Calculated properties

InAlBN3 [P3m1]; DFT (PBEsol); theoretical band gap 0.84 eV